First-principles data

* amorphous HfO$_{2}$ with 6.7 OH per 100 Å² of surface, reaction C5H13O2Si* + H* → C3H8 + C2H6O2Si* at a full inhibitor layer of trimethoxy(propyl)silane (bound by Si(nPr)(OMe)3 + H* → SiC5H13O2* + CH4O; 2.5 per nm²), supercell area of 1.19 nm²: transition-state theory on optB88-vdW//r2SCAN+rVV10 (remark: r2SCAN+rVV10 missed its lab check on layers' densities and losses; one patch of a glass that a learned potential made; the loss may only thin the layer; with estimated vibrations) log10 of net reaction events per site per second at 150 °C, disregarding competing reactions -10.6, log10 of net reaction events per site per second at 250 °C, disregarding competing reactions -5.9, log10 of net reaction events per site per second at 350 °C, disregarding competing reactions -2.6, log10 of net reaction events per site per second at 450 °C, disregarding competing reactions -0.3
* 180° wall with an (010) wall plane in the polar o-phase (Pca2_1) of Hf$_{0.5}$Zr$_{0.5}$O$_{2}$, with the tetragonal pattern kept and the polar layers in register, cations ordered in planes that alternate along c, at +2% biaxial strain across the polar axis: HSE06 on r2SCAN+rVV10 geometries (remark: not checked against measurements) calculated band gap (of a single domain, on the supercell's k-mesh) 5.59 eV, calculated band gap (with the walls, on the supercell's k-mesh) 5.57 eV, E$_{VBM}$ − E$_{VBM}$(single domain) 0.04 eV, CBM shift with respect to the single domain 0.02 eV
* Si(100)-(2×1) with two H atoms per dimer, one at each end, Si atom (in Cl5Si2; bonded to 3 Cl and Si) of the adsorbed product of the step Si-H* + Si2Cl6 → Si-Si(SiCl3)Cl2* + HCl (SiCl3 = trichlorosilyl), 0.85 nm⁻² coverage: HSE06 ΔSCF on r2SCAN+rVV10 geometries (remark: its lab check passed, but had no case like this; the product may have lower forms) Si 2p3/2 core-level binding energy (CLBE, from the surface's pre-adsorption vacuum level, aligned to one measured peak) 107.55 eV, Si 2p3/2 CLS relative to the substrate component 3.64 eV
* short-circuited Pt(111)/Hf$_{0.5}$Zr$_{0.5}$O$_{2}$(001)/Pt(111) capacitor with a polar Pca2_1 film, 8 cation monolayers, chemically ordered, fcc Pt epitaxially strained to the ferroelectric, atomically sharp interfaces, monodomain, P referenced to the Fm-3m fluorite phase, layers counted along P: r2SCAN+rVV10 (remark: not checked against measurements; the electrode is strained by up to 5.7%; an electrode reconstructed) PDOS of cation plane 7 at the Fermi level 0.0043 per eV per cation, PDOS of cation plane 8 at the Fermi level 0.044 per eV per cation
* amorphous Sc2O3, reaction Sc-O + H2O → Sc-OH + H-O of one molecule with one Sc-O bond, at one 2.31 Å bond picked as typical, with the attacked Sc bonded to 7 O, and the leaving O to 4 Sc at angles of 90°, 100° and 132° to the bond: r2SCAN+rVV10 (remark: this method missed its lab check on reaction energies; a learned potential made the glass; other bonds change too; the search is unsure in glasses with a metal) energy of the product minus that of the free molecule plus the empty glass 1.16 eV
* gaseous ZnO, name: zinc monoxide: ωB97X-D3(BJ) (remark: the neutral has a lower form) zero-point energy 0.036 eV, harmonic vibrational wavenumber 573 cm-1
* clean Ir(111) surface, inhibitor layer of aniline (bound by aniline → aniline*), 1.59 nm² supercell, coverage of 0.6 molecules/nm²: r2SCAN+rVV10 A$_{vdW}$/A$_{surface}$, with A$_{vdW}$ the area covered by the molecules' van der Waals spheres 0.25, maximum pinhole diameter 8.2 Å, mean molecular height above the surface, measured to the topmost atom 2.8 Å
* (31$\bar{4}$1) twin-matrix interface in HCP rhenium: PBEsol with spin–orbit coupling + Landauer transport (remark: the same calculation in r2SCAN missed its lab check) specific resistance (resistance × area) 1.93 fΩ m², average probability of electron reflection 64.8 %, Landauer conductance divided by cross-sectional area 0.3362 ×10¹⁵ S/m²
* amorphous ternary oxide containing indium and zinc in a mole ratio of 1 to 3, O atom (bonded to 1 In and 3 Zn; 3.15 Å from the defect) at an O vacancy holding one H (charge +1; as H on metal; the missing O was bonded to 1 In and 3 Zn; nearest metals Zn at 1.9 Å, Zn at 1.9 Å, Zn at 2.5 Å, In at 2.7 Å and In at 3.3 Å): LAK on r2SCAN geometries (remark: such values missed their lab check; a learned potential made the glass; the structure isn't a minimum in HSE06) ¹⁷O QCC (C_Q) -2.82 MHz
* Ru(O)H⁻ formation by electron attachment to gas-phase Ru(O)H$_{2}$ with loss of a neutral hydrogen atom: r2SCAN-D4//ωB97X-D3(BJ) (remark: not checked against measurements; a ground state's spin is unsure) minimum energy thermochemically required for the reaction at 0 K 1.48 eV
* InP, Mn-for-In substitution ($\mathrm{Mn_{In}}$): HSE06 hybrid DFT Mn–P nearest-neighbour bond length for charge 0 2.45 Å, displacement of Mn from the lattice site in charge state 0 0.03 Å, Mn–P nearest-neighbour bond length for charge -1 2.46 Å, displacement of Mn from the lattice site in charge state -1 0.05 Å
* Ti$_{7}$Br$_{16}$ [Pnnm, #58]: optB88-vdW//rev-vdW-DF2 (remark: has imaginary modes; open d shells are described poorly without a U; only collinear orders in a small cell were searched) total magnetic moment per formula unit 0.00 μB, largest atomic magnetic moment 1.42 μB
* AlI⁻ formation by electron attachment to gas-phase AlI$_{2}$ with loss of a neutral iodine atom: B2GP-PLYP-D3(BJ)//ωB97X-D3(BJ) (remark: not checked against measurements) minimum energy thermochemically required for the reaction at 0 K 1.28 eV
* aqueous cleavage of the Sn-O bond of Sn(OH)3-OZn(OH)(H2O)2 (a cluster model of an oxide of In, Ga, Zn or Sn, such as IGZO or ITO) by H3PO4, 1 M etchant, 3 more waters treated explicitly, bond from the metal to the incoming group forms first: ωB97M-V/C-PCM//B3LYP-D4 (remark: this method missed its lab check; no saddle was found, so a constrained structure stands in for it; includes the metal's uptake of water; the metal may hold too few waters; forms with a further bridge, which can be much lower, were left out) G(TS1) − G(separated reactants) for Sn–O formation at 25 °C -92.4 kJ mol⁻¹
* gaseous BCl2(OSiMe3), name: dichloro(trimethylsiloxy)borane: ωB97M-V without VV10//ωB97X-D3(BJ) (remark: not checked against measurements) mean static electronic polarizability volume α′ 15.7 Å³
* amorphous indium gallium zinc oxide with an atomic ratio of In:Ga:Zn = 10:1:1, Ga atom (bonded to 4 O; 3.59 Å from the defect) at an O vacancy holding two H (charge +2; as one H on metal and a hydroxyl; the missing O was bonded to 3 In; nearest metals In at 1.8 Å, In at 2.3 Å, In at 2.3 Å, In at 3.2 Å and In at 3.6 Å): r2SCAN meta-GGA (remark: not checked against measurements; a learned potential made the glass; without the cell's charged background, about 0.2 eV higher per unit of positive charge; with the core hole its sign may differ) ΔE$_{B}$(Ga 1s, initial state) with respect to the pristine-film Ga average -0.12 eV, initial-state Ga 1s core-level shift (CLS) from the same atom's binding energy in the pristine structure 0.07 eV
* amorphous indium gallium zinc oxide with an atomic ratio of In:Ga:Zn = 1:1:2, In atom (bonded to 5 O; 3.82 Å from the defect) at an O vacancy holding one H (charge +1; as H on metal; the missing O was bonded to 1 In, 1 Ga and 1 Zn; nearest metals Ga at 1.6 Å, In at 2.1 Å, Zn at 2.4 Å, Zn at 3.2 Å and Zn at 3.3 Å): HSE06 on r2SCAN geometries (remark: such values missed their lab check, which had only other elements; a learned potential made the glass) quadrupole coupling constant C_Q of ¹¹⁵In 221 MHz
* gas-phase reaction Al(N(CH3)2)2(dmap) → Al(N(CH3)2)2 + dmap, dmap: 1-dimethylamino-2-propoxide: RPBE//PBE0-D3(BJ) (remark: not checked against measurements) ΔH$_{r}$(T = 298 K) 417.7 kJ mol⁻¹
* amorphous InGaZnO$_{4}$ quenched at 270 K/ps, Zn atom (bonded to 5 O; 3.89 Å from the defect) at an O vacancy holding two H (charge 0; as two H on metals; the missing O was bonded to 3 Zn; nearest metals Zn at 1.6 Å, Zn at 2.1 Å, Zn at 2.3 Å, Zn at 3.1 Å and In at 3.7 Å): r2SCAN meta-GGA (remark: not checked against measurements; a learned potential made the glass; with the core hole its sign may differ) ΔE$_{B}$(Zn 1s, initial state) with respect to the pristine-film Zn average -0.16 eV, initial-state Zn 1s core-level shift (CLS) from the same atom's binding energy in the pristine structure -0.10 eV
* Ca-doped BaZrO$_{3}$ perovskite (1 Ca replacing Ba per 8 f.u.), stress-free, space group Pm, pseudocubic axes a ≤ b ≤ c: DFT (PBEsol) (remark: not checked against measurements; includes local shifts around the defects) mean polar off-centring of zirconium along the a axis 0.000 Å, average polar displacement of Zr along b 0.045 Å, mean Zr polar displacement along the c axis 0.024 Å
* MeCHO adsorbed on hydroxylated monoclinic ZrO2(-111), with 4.5 bridging OH per nm², molecular adsorption, coverage 0.75 nm⁻²: RPBE-D3//r2SCAN+rVV10 (remark: not checked against measurements; a bond of the surface opens) E$_{ads}$ (negative for stable adsorption) -0.95 eV
* aqueous cleavage of the Si-Cl bond of Si(OSiH3)2(OH)-Cl (a cluster model of SiO2 with leftover Cl) by HF, 3 additional explicit H₂O, etchant at 1 mol L⁻¹, associative reaction path: PBE0-D3(BJ)/SMD//B3LYP-D4 (remark: this method missed its lab check; in ωB97M-V/SMD it lies below a neighboring minimum, so is no barrier from that side) Gibbs energy at 25 °C of the second transition state, where the silicon–chlorine bond breaks, referenced to infinitely separated reactants 26.5 kJ mol⁻¹
* NHCl⁻ formation by electron attachment to gas-phase NH$_{2}$Cl with loss of a neutral hydrogen atom: B2GP-PLYP-D3(BJ)//ωB97X-D3(BJ) (remark: not checked against measurements) minimum energy thermochemically required for the reaction at 0 K 2.60 eV
* perfect crystal of bcc Mo, 0 K tensile loading normal to (114), laterally clamped and unsheared, slip excluded by the minimal cell, tension-positive convention: RPBE tensile stress at 30% strain 37.1 GPa, tensile stress at 33% strain 37.0 GPa
* gas-phase ion-pair formation e⁻ + ZnEtI → ZnI⁻ + C2H5⁺ + e⁻: ωB97M-V//ωB97X-D3(BJ) (remark: not checked against measurements) minimum energy thermochemically required for the reaction at 0 K 8.48 eV
* amorphous Ga$_{2}$O$_{3}$ (a-Ga$_{2}$O$_{3}$), O atom (neighbours Ga at 1.84 Å (which has 4 O), Ga at 1.90 Å (5 O), Ga at 1.91 Å (5 O); 3.94 Å from the defect) at an O vacancy holding two H (charge 0; as two H on metals; the missing O was bonded to 3 Ga; nearest metals Ga at 1.7 Å, Ga at 1.9 Å, Ga at 2.1 Å, Ga at 2.9 Å and Ga at 3.2 Å): LAK ΔSCF on r2SCAN geometries (remark: not checked against measurements; a learned potential made the glass) core-electron binding energy shift ΔCEBE of O 1s from the O mean in the defect-free film 0.25 eV
* quartz-type GeO$_{2}$, N-for-O substitution ($\mathrm{N_{O}}$), charge 0, spin 1/2, about C1 symmetry, nucleus: Ge with 3 O at 1.74 to 1.75 Å and 1 N at 1.82 Å, 1.82 Å from the atom with the most spin, mean of 2 alike: HSE06 hybrid DFT (remark: the isotropic part lacks core polarization) ⁷³Ge hyperfine principal value A$_{1}$ (ordered by increasing magnitude) 21.5 MHz, ⁷³Ge A-tensor principal component (second largest in magnitude) 22.7 MHz, principal ⁷³Ge HFCC of greatest magnitude 23.7 MHz
* an O vacancy near the interface of amorphous SiO2 on amorphous InGaZnO4 (model 2), 2.3 Å into the amorphous InGaZnO4 from interface 1: HISS (remark: one site in one model; a metastable level in HSE06; includes a wider rearrangement of the stack; the same calculation in HSE06 missed its lab check) (+1/0) charge transition level above the VBM of amorphous InGaZnO$_{4}$ 2.35 eV
* amorphous Si$_{3}$N$_{4}$ with 4.3 NH$_{2}$ and 4.3 NH per 100 Å² of surface, reaction Mo(CO)6 → MoC6O6(NH2)* (in which the surface's Si-N bond parts, with what it took from the surface in brackets) at a full inhibitor layer of hexafluoroacetylacetone (enol) (bound by Hhfac + NH2* → C5HO2F6* + NH3; 1.7 per nm²), supercell area of 1.16 nm²: rev-vdW-DF2//r2SCAN+rVV10 (remark: not checked against measurements; its edge-sharing tetrahedra may be unusually reactive; one patch of a glass that a learned potential made; the slab has a lower form) energy of the transition state with respect to the separated reactants 1.38 eV, barrier height measured from the adsorbed state 1.74 eV, E$_{TS}$(inhibited) − E$_{TS}$(uninhibited), each at its best site 0.35 eV, final-state energy with products adsorbed, relative to reactants at infinite separation 0.19 eV
* near-interfacial C_i defect in the SiO$_{2}$-on-4H-SiC(1$\bar{1}$00) structure, 0.1 Å into the amorphous SiO2 from interface 1, bonded to 1 C + 1 O + 1 Si at charge +2, bonded to 1 C + 3 Si at charge -2, Fermi level at the VBM of 4H-SiC, against graphite: HISS (remark: one site in one model; not checked against measurements) formation energy for a defect charge of +2 1.18 eV, formation energy for a defect charge of +1 2.38 eV, formation energy for a defect charge of -1 6.79 eV, formation energy for a defect charge of -2 10.71 eV
* GaP, Zr-for-Ga substitution ($\mathrm{Zr_{Ga}}$), q = +1, without phonon-carrier scattering: HSE06 (partly with r2SCAN force constants) + T-matrix and Boltzmann transport (remark: the same calculation in r2SCAN missed its lab check on dopants that give free carriers; the defect's scattering is probably a little low; from a small supercell, whose images affect the defect strongly) k$_{L}$ (300 K, defect conc. 1e17 cm⁻³) 113 W m-1 K-1, phononic thermal conductivity at 300 K with 1 × 10¹⁸ defects per cubic centimeter 108 W m-1 K-1, lattice thermal conductivity κ$_{l}$ (300 K, 1e19 defects/cm³) 79.9 W m-1 K-1, 300 K lattice thermal conductivity at a defect density of 1E20 cm-3 40.4 W m-1 K-1, lattice thermal conductivity at 300 K for a defect concentration of 1 × 10²¹ cm⁻³ 16.4 W m-1 K-1
* clean NiSi(010) slab (Miller indices referred to the Pnma cell with b shortest), surface Ni atom (bonded to 4 Si, and to N of the adsorbate; level with the adsorbate-free surface's top heavy atom) beside reacted NF3 (split into N (on Ni and Si) and 3 × F (on Si)), 0.89 nm⁻² coverage: RPBE ΔSCF on r2SCAN+rVV10 geometries (remark: its lab check passed, but had no case like this; the thin slab distorts; the surface is metastable, as it has a lower form; other products may be lower) Ni 2p3/2 CLS relative to the substrate component -0.98 eV